Calculated properties

1. Ga2Al2PSb2As (C2): r²SCAN mean nearest-neighbour (NN) distance of arsenic for a coordination number of 4 2.471 angstrom, mean nearest-neighbour (NN) distance of antimony for a coordination number of 4 2.647 angstrom
2. Ba4SbICl4 (Cm): PBEsol0+SOC V/N 37.3 Å^3/atom
3. Pb3ZnS4 (Amm2): r²SCAN0+SOC (remark: doubtful: the k-points may have missed a band edge, or a crossing of bands) calculated direct band gap 2.125 eV
4. LaMoO4 (C2/c): HSE06 maximum spin magnetic moment on a single atom 0.545 μ_B
5. C (Fd-3m), -2.4% biaxial strain in the (110) plane: AIREBO (force field) E(ε) − E(0) 29.84 meV atom⁻¹, average in-plane stress (tensile positive) -37.62 GPa
6. ordered Sn0.125Ge0.125Si0.75 (P-42m), (001) biaxial strain, ε = +2.4%: WC calculated E_g 0.16 eV
7. InGa3Sb3As (P3m1): r²SCAN (remark: without LO-TO splitting) highest-frequency Γ mode without LO–TO splitting 244 1/cm
8. HfNi6Al (P-6m2), with the lattice vectors of HfNi6Sn: rev-vdW-DF2 electronic density of states near the Fermi level (within about 0.2 eV) 0.920 states/eV per atom
9. Ga4TeSe2S (Cm): r²SCAN+D3(BJ) V/N 25.3 Å^3/atom
10. HPbSeCl (C2/m): LDA calculated direct band gap 1.668 eV
11. SrMgZn (P4/nmm): PET-OMAD-S (machine-learned potential) (remark: without LO-TO splitting) highest-frequency Γ mode without LO–TO splitting 226 1/cm
12. CaZr2Pt2 (I4/mmm): HISS calculated E_g 0.00 eV